formula  symmetry  functional  result
Ag4ZnGa2  Immm  r2SCAN  450 nm reflectance 73 %; 550 nm reflectance 70 %; 633 nm reflectance 78 %; 650 nm reflectance 79 %
triclinic C₁₅H₁₈N₂O₂  P1  r²SCAN+rVV10 shifted to the HSE06 gap  direct absorption onset at α = 1 μm⁻¹ 3.61 eV; calculated E_onset − Eg 0.01 eV; direct absorption onset at α = 10 μm⁻¹ 3.62 eV; optical absorption coefficient for vertical transitions at a wavelength of 589 nm 0.00 per μm; maximum theoretical PV efficiency for a 0.5-micrometer-thick absorber (direct absorption only) 0.9 %
TaNbMn  I4mm  r2SCAN  real part of the dielectric constant at a wavelength of 633 nm 8.8; ε″(633 nm) 39
monoclinic TlMgVBr₆  C2  r²SCAN+U+rVV10  m(V) 1.86 μ_B
Ag3SiTe4  Pmn21  r²SCAN+rVV10  volume per atom 29.8 Å^3/atom
monoclinic Na₂ErBiS₄  P2/m  r2SCAN  electron effective mass 0.44 m₀
tetragonal Sc₂PdAu  P4/mmm  r2SCAN  ΔEf -0.88 eV/atom
Ca6GaGe2  Immm  r2SCAN  Ca-3d N(EF) per eV per Ca atom 0.42; Ga-4s N(EF) per eV per Ga atom 0.013; Ga-4p N(EF) per eV per Ga atom 0.80; Ge-4s N(EF) per eV per Ge atom 0.007; Ge-4p N(EF) per eV per Ge atom 0.35
hexagonal YRh₂Si  P6₃/mmc  r2SCAN  principal EFG component Vzz at the Rh site 6.03 ×10²¹ V/m²; Rh quadrupolar asymmetry parameter ηQ 0.80
rhombohedral BaMg₂Ag₂Ga₂  R3̄m  r2SCAN  wavelength of the dip in reflectivity 550 nm; reflectivity at the dip wavelength 38 %
monoclinic CaSn₃Se₄  Pm  r²SCAN+rVV10  electron effective mass 0.20 m₀
orthorhombic GdYFe₂O₆  Pmc2₁  r²SCAN+U  n-type DOS effective mass 3.9 m₀; CB effective density of states at 300 K 1.9e+20 per cm³; gap to the next-higher conduction band in the same spin channel 0.02 eV; valence-band hole effective mass 2.5 m₀; mdh* 2.9 m₀; effective density of states in the valence band at 300 K 1.3e+20 per cm³
orthorhombic C₅H₂AgN₅  Pna2₁  r²SCAN+rVV10  hole mass parallel to the c-axis 4.0 m₀; mh* (∥ a) 4.3 m₀
orthorhombic LiMnPO₄  Pnma  r²SCAN+U  a-axis electron effective mass 0.52 m₀; electron effective mass along b 0.53 m₀; electron mass parallel to the c-axis 0.61 m₀
orthorhombic V₆MoFe  Cmmm  r2SCAN  mean sphere-integrated spin moment per Fe atom 1.63 μ_B
trigonal RaCa₂MgSi₂O₈  P3̄  r2SCAN  principal EFG component Vzz at the Ra site -23.3 ×10²¹ V/m²; Ra quadrupolar asymmetry parameter ηQ 0.00; principal EFG component Vzz at the Ca site -0.40 ×10²¹ V/m²; Ca quadrupolar asymmetry parameter ηQ 0.00; absolute value of the nuclear quadrupole coupling constant of calcium 0.398 MHz; highest NQR transition frequency for Ca 0.085 MHz